DFT results

transition-state theory on r²SCAN+rVV10 run on bare (110) face of tungsten, reaction Ru(EtCp)2 → C14H17Ru* + H* (by C-H scission; Ru(EtCp)2 = bis(ethylcyclopentadienyl)ruthenium) at a full inhibitor layer of acetylacetone (enol) (bound by Hacac → C5H7O2* + ½ H2; 2.7 per nm²), less one molecule per cell,, 1.48 nm² surface unit cell, gas-phase pressure of 10 Pa (remark: not checked against measurements; a spectator ligand has slipped on or left its metal; assumes that the H is carried off; with estimated vibrations) finished: log10 of net reaction events per site per second at 150 °C, disregarding competing reactions = 4.2, log10 of net reaction events per site per second at 250 °C, disregarding competing reactions = 4.1, log10 of net reaction events per site per second at 350 °C, disregarding competing reactions = 4.1
transition-state theory on rev-vdW-DF2//r²SCAN+rVV10 run on amorphous Al2O3 with 7.2 OH per nm², reaction OH* + Si(nBu)(OH)3 → C4H11O3Si* + H2O (Si(nBu)(OH)3 = butyltrihydroxysilane), 1.11 nm² cell, gas at 10 Pa (remark: this method missed its lab check on sticking probabilities; one patch of a glass that a learned potential made; the slab has a lower form; with estimated vibrations) finished: log10 of net reaction events per site per second at 150 °C, disregarding competing reactions = -1.1, log10 of net reaction events per site per second at 250 °C, disregarding competing reactions = 2.1, log10 of net reaction events per site per second at 350 °C, disregarding competing reactions = 2.1, log10 of net reaction events per site per second at 450 °C, disregarding competing reactions = 1.8
transition-state theory on optB88-vdW//r²SCAN+rVV10 run on amorphous SiO₂ with 4.1×10¹⁴ OH/cm², reaction O-H* + HfCl4 → O-HfCl3* + HCl at a full inhibitor layer of CF3COOH (bound by CF3COOH + OH* → C2O2F3* + H2O; 3.4 per nm²), 1.45 nm² surface unit cell, gas-phase pressure of 10 Pa (remark: not checked against measurements; one patch of a glass that a learned potential made; the slab has a lower form; with estimated vibrations) finished: log10 of net reaction events per site per second at 150 °C, disregarding competing reactions = -6.5, log10 of net reaction events per site per second at 250 °C, disregarding competing reactions = -5.5, log10 of net reaction events per site per second at 350 °C, disregarding competing reactions = -4.7
transition-state theory on optB88-vdW//r²SCAN+rVV10 run on bare (110) face of molybdenum, reaction benzotriazole → C6H5N3* (with its ring open), 1.12 nm² surface unit cell, gas-phase pressure of 10 Pa (remark: r2SCAN+rVV10 missed its lab check on sticking probabilities) finished: log10 of net reaction events per site per second at 150 °C, disregarding competing reactions = 4.4, log10 of net reaction events per site per second at 250 °C, disregarding competing reactions = 4.3, log10 of net reaction events per site per second at 350 °C, disregarding competing reactions = 4.3, log10 of net reaction events per site per second at 450 °C, disregarding competing reactions = 4.3
transition-state theory on r²SCAN+rVV10 run on bare (0001) face of ruthenium, reaction [C5H7N2]* + Ru(tmm)(CO)3 → [C5H7N2]Ru(tmm)(CO)2* + CO (Ru(tmm)(CO)3 = tricarbonyl(trimethylenemethane)ruthenium) at a full inhibitor layer of 1,3-dimethylimidazol-2-ylidene (bound by IMe → C5H7N2* + ½ H2; 3.8 per nm²), 1.57 nm² surface unit cell, gas-phase pressure of 10 Pa (remark: not checked against measurements; from a constrained structure, not a true saddle; the final products' energy is unknown; with estimated vibrations) finished: log10 of net reaction events per site per second at 150 °C, disregarding competing reactions = -48.9, log10 of net reaction events per site per second at 250 °C, disregarding competing reactions = -39.8, log10 of net reaction events per site per second at 350 °C, disregarding competing reactions = -33.6
transition-state theory on optB88-vdW//r²SCAN+rVV10 run on pristine TiN(100), reaction Si(nBu)(OH)3 → C4H11O3Si* + H* (by O-H scission, with the H going to the surface's N; Si(nBu)(OH)3 = butyltrihydroxysilane), 1.16 nm² surface unit cell, gas-phase pressure of 10 Pa (remark: r2SCAN+rVV10 missed its lab check on sticking probabilities; the product can fall back, so it assumes a further step that takes 1 s) finished: log10 of net reaction events per site per second at 150 °C, disregarding competing reactions = 2.4, log10 of net reaction events per site per second at 250 °C, disregarding competing reactions = 2.1, log10 of net reaction events per site per second at 350 °C, disregarding competing reactions = -0.4, log10 of net reaction events per site per second at 450 °C, disregarding competing reactions = -2.5
transition-state theory on optB88-vdW//r²SCAN+rVV10 run on NH₂/NH-terminated amorphous Si₃N₄ (4.3 NH₂/nm², 4.3 NH/nm²), reaction N-H* + Mo(PhEt)2 → N-Mo(PhEt)(PhEt·H)* (Mo(PhEt)2 = bis(ethylbenzene)molybdenum), 1.16 nm² surface unit cell, gas-phase pressure of 10 Pa (remark: r2SCAN+rVV10 missed its lab check on sticking probabilities; a lower path may exist; a structure isn't fully relaxed; crowded by its periodic images; its edge-sharing tetrahedra may be unusually reactive; one patch of a glass that a learned potential made; the product can fall back, so it assumes a further step that takes 1 s; the slab has a lower form; with estimated vibrations) finished: log10 of net reaction events per site per second at 150 °C, disregarding competing reactions = -16.4, log10 of net reaction events per site per second at 250 °C, disregarding competing reactions = -16.2, log10 of net reaction events per site per second at 350 °C, disregarding competing reactions = -16.2, log10 of net reaction events per site per second at 450 °C, disregarding competing reactions = -16.1
transition-state theory on r²SCAN+rVV10 run on bare (111) face of copper, reaction RuCp2 → C10H9Ru* + H* (by C-H scission; RuCp2 = bis(cyclopentadienyl)ruthenium) at a full inhibitor layer of aniline (bound by aniline → C6H6N* + ½ H2; 5.4 per nm²), less one molecule per cell,, 1.48 nm² surface unit cell, gas-phase pressure of 10 Pa (remark: not checked against measurements; a higher saddle may lie on the way; assumes that the H is carried off; with estimated vibrations) finished: log10 of net reaction events per site per second at 150 °C, disregarding competing reactions = -31.8, log10 of net reaction events per site per second at 250 °C, disregarding competing reactions = -25.7, log10 of net reaction events per site per second at 350 °C, disregarding competing reactions = -21.5
transition-state theory on optB88-vdW//r²SCAN+rVV10 run on amorphous HfO₂ with 6.7×10¹⁴ OH/cm², reaction [C4H9S]* + HfI4 → I* + [C4H9S]HfI3 at a full inhibitor layer of butanethiol (bound by BuSH + OH* → C4H9S* + H2O; 3.3 per nm²), 1.19 nm² surface unit cell, gas-phase pressure of 10 Pa (remark: not checked against measurements; from a constrained structure, not a true saddle; in the adsorbed product the ligand only bridges to the surface; one patch of a glass that a learned potential made; with estimated vibrations) finished: log10 of net reaction events per site per second at 150 °C, disregarding competing reactions = 3.4, log10 of net reaction events per site per second at 250 °C, disregarding competing reactions = 3.6, log10 of net reaction events per site per second at 350 °C, disregarding competing reactions = 3.1
transition-state theory on optB88-vdW//r²SCAN+rVV10 run on hydroxylated m-ZrO₂(1̄11) slab carrying 4.5 bridging OH per nm², reaction O-H* + Hf(NMe2)4 → O-Hf(NMe2)3* + HNMe2 (Hf(NMe2)4 = tetrakis(dimethylamido)hafnium) at a full inhibitor layer of (dimethylamino)trimethylsilane (bound by SiMe3(NMe2) + H* → SiC3H9* + C2H7N; 3.0 per nm²), 1.33 nm² surface unit cell, gas-phase pressure of 10 Pa (remark: not checked against measurements; from a constrained structure, not a true saddle; the final products' energy is unknown; with estimated vibrations) finished: log10 of net reaction events per site per second at 150 °C, disregarding competing reactions = -45.9, log10 of net reaction events per site per second at 250 °C, disregarding competing reactions = -38.7, log10 of net reaction events per site per second at 350 °C, disregarding competing reactions = -33.8